Compound; Space group; Theory; net spin moment [μB/atom]
LiFeF6; #148; hybrid DFT (HSE06); 0.38